With PBEsol on HSE06 geometries, we obtain for an interstitial Ni atom in baddeleyite-type hafnium dioxide (charge -1, spin 1/2, about C1 symmetry, nucleus: O with 4 Hf at 2.10 to 2.26 Å and 1 Ni at 2.14 Å, 2.14 Å from the atom with the most spin) (remark: this charge is never the stable one) a ¹⁷O hyperfine coupling (A$_{xx}$ + A$_{yy}$ + A$_{zz}$)/3 of -53.5 MHz, a ¹⁷O anisotropic HFCC A$_{aniso}$ (A∥ = A$_{iso}$ + 2A_aniso) of -10.6 MHz, a ¹⁷O quadrupole coupling constant of 1.59 MHz and a local spin population from Voronoi analysis of 0.077 electrons.

Calculations on a vacancy of Si in HfSiO4 (I41/amd) (charge -2, spin 1, about C2 symmetry, nucleus: O with 1 Si at 1.62 Å and 2 Hf at 2.25 to 2.27 Å, 2.22 Å from the atom with the most spin, mean of 2 alike) with HSE06 (remark: this charge is never the stable one) yield a ¹⁷O hyperfine coupling (A$_{xx}$ + A$_{yy}$ + A$_{zz}$)/3 of -39.5 MHz, a ¹⁷O anisotropic HFCC A$_{aniso}$ (A∥ = A$_{iso}$ + 2A_aniso) of -6.85 MHz, a ¹⁷O quadrupole coupling constant of -3.92 MHz, a quadrupole asymmetry parameter of 0.87, a local spin population from Voronoi analysis of 0.082 electrons and a net s-electron spin within the atom's projector augmented-wave sphere of 0.010 electrons.

With DD-PBE0 on HSE06 geometries, we obtain for a defect pair of a substitutional N impurity at the O site and an interstitial H atom in β-gallia (charge +1, spin 1/2, on the O site with 3 Ga at a mean 1.87 Å, about C1 symmetry, nucleus: O with 3 Ga at 1.84 to 1.94 Å, 2.95 Å from the atom with the most spin) (remark: this charge is never the stable one) a ¹⁷O hyperfine coupling (A$_{xx}$ + A$_{yy}$ + A$_{zz}$)/3 of -4.78 MHz, a ¹⁷O anisotropic HFCC A$_{aniso}$ (A∥ = A$_{iso}$ + 2A_aniso) of -4.22 MHz, a ¹⁷O quadrupole coupling constant of 6.26 MHz and a local spin population from Voronoi analysis of 0.023 electrons.

Calculations on a defect pair of a substitutional C impurity at the O site and a substitutional C impurity at the O site in low quartz (silicon dioxide) (charge -1, spin 1/2, about C1 symmetry, nucleus: O with 2 Si at 1.60 to 1.65 Å, 2.86 Å from the atom with the most spin) with PBEsol on HSE06 geometries yield a ¹⁷O hyperfine coupling (A$_{xx}$ + A$_{yy}$ + A$_{zz}$)/3 of -11.3 MHz, a ¹⁷O anisotropic HFCC A$_{aniso}$ (A∥ = A$_{iso}$ + 2A_aniso) of -3.86 MHz, a ¹⁷O quadrupole coupling constant of -4.68 MHz and a local spin population from Voronoi analysis of 0.025 electrons.

Calculations on a Si-site vacancy in disilicon dinitride oxide (Cmc2$_{1}$, no. 36) (charge -1, spin 1/2, about C1 symmetry, nucleus: O with 2 Si at 1.63 to 1.81 Å, 3.05 Å from the atom with the most spin) with r2SCAN on HSE06 geometries (remark: this charge is never the stable one; in a test radical the isotropic part was over 25% off the all-electron value) yield a ¹⁷O hyperfine coupling (A$_{xx}$ + A$_{yy}$ + A$_{zz}$)/3 of -8.74 MHz and a ¹⁷O anisotropic HFCC A$_{aniso}$ (A∥ = A$_{iso}$ + 2A_aniso) of -2.83 MHz.

Calculations on a defect pair of a substitutional Sn impurity at the Ga site and a Zn-site vacancy in indium gallium zinc oxide (P2/m, no. 10) (Ga and Zn ordered in rows, charge 0, spin 1/2, about C1 symmetry, nucleus: O with 3 In at 2.20 to 2.22 Å, with the most spin) with r2SCAN on HSE06 geometries (remark: this charge is never the stable one; in a test radical the isotropic part was over 25% off the all-electron value) yield a ¹⁷O hyperfine coupling (A$_{xx}$ + A$_{yy}$ + A$_{zz}$)/3 of -72.8 MHz and a ¹⁷O anisotropic HFCC A$_{aniso}$ (A∥ = A$_{iso}$ + 2A_aniso) of -99.6 MHz.

With HSE06, we obtain for a substitutional N impurity at the O site in zinc(II) oxide (charge 0, spin 1/2, about Cs symmetry, nucleus: O with 4 Zn at 1.97 to 1.99 Å, 3.16 Å from the atom with the most spin, mean of 2 alike) (remark: its structure isn't quite that of the measured centre) a ¹⁷O hyperfine coupling (A$_{xx}$ + A$_{yy}$ + A$_{zz}$)/3 of -7.94 MHz, a ¹⁷O anisotropic HFCC A$_{aniso}$ (A∥ = A$_{iso}$ + 2A_aniso) of -4.97 MHz, a ¹⁷O quadrupole coupling constant of -0.30 MHz, a quadrupole asymmetry parameter of 0.72, a local spin population from Voronoi analysis of 0.027 electrons and a net s-electron spin within the atom's projector augmented-wave sphere of 0.001 electrons.

With DD-PBE0 on HSE06 geometries, we obtain for an interstitial C atom in m-zirconium oxide (charge -1, spin 1/2, about C1 symmetry, nucleus: O with 1 C at 1.40 Å and 3 Zr at 2.12 to 2.34 Å, 1.4 Å from the atom with the most spin) (remark: this charge is never the stable one) a ¹⁷O hyperfine coupling (A$_{xx}$ + A$_{yy}$ + A$_{zz}$)/3 of -14.1 MHz, a ¹⁷O anisotropic HFCC A$_{aniso}$ (A∥ = A$_{iso}$ + 2A_aniso) of -24.4 MHz, a ¹⁷O quadrupole coupling constant of -4.49 MHz and a local spin population from Voronoi analysis of 0.140 electrons.

With PBEsol on HSE06 geometries, we obtain for C on O's site next to a vacancy of O in HfZrO4 (Pc) (polar orthorhombic phase, Hf and Zr in alternate (001) planes, charge -1, spin 1/2, on the O site with 1 Hf and 2 Zr at a mean 2.11 Å and the O site with 2 Hf and 2 Zr at a mean 2.19 Å, about C1 symmetry, nucleus: O with 2 Zr at 2.13 to 2.18 Å and 2 Hf at 2.13 to 2.28 Å, 2.18 Å from the atom with the most spin) (remark: this charge is never the stable one) a ¹⁷O hyperfine coupling (A$_{xx}$ + A$_{yy}$ + A$_{zz}$)/3 of -16.4 MHz, a ¹⁷O anisotropic HFCC A$_{aniso}$ (A∥ = A$_{iso}$ + 2A_aniso) of -2.02 MHz, a ¹⁷O quadrupole coupling constant of -1.11 MHz and a local spin population from Voronoi analysis of 0.016 electrons.

Calculations on a substitutional La impurity at the Al site in corundum (aluminium oxide) (charge +1, spin 1/2, about C1 symmetry, nucleus: O with 3 Al at 1.86 to 1.95 Å, 1 O at 2.08 Å and 1 La at 2.22 Å, 2.08 Å from the atom with the most spin) with r2SCAN on HSE06 geometries (remark: in a test radical the isotropic part was over 25% off the all-electron value) yield a ¹⁷O hyperfine coupling (A$_{xx}$ + A$_{yy}$ + A$_{zz}$)/3 of -82.4 MHz and a ¹⁷O anisotropic HFCC A$_{aniso}$ (A∥ = A$_{iso}$ + 2A_aniso) of -61.0 MHz.

With DD-PBE0 on HSE06 geometries, we obtain for an In-site vacancy in bixbyite indium sesquioxide (charge +2, spin 3/2, on the In site with 6 O at a mean 2.19 Å, about C2 symmetry, nucleus: O with 1 O at 1.31 Å and 1 In at 2.47 Å, 3.51 Å from the atom with the most spin, mean of 2 alike) (remark: a lower, rearranged state exists; the state is in doubt; the ground state is unsure) a ¹⁷O hyperfine coupling (A$_{xx}$ + A$_{yy}$ + A$_{zz}$)/3 of -15.2 MHz, a ¹⁷O anisotropic HFCC A$_{aniso}$ (A∥ = A$_{iso}$ + 2A_aniso) of -27.9 MHz and a local spin population from Voronoi analysis of 0.479 electrons.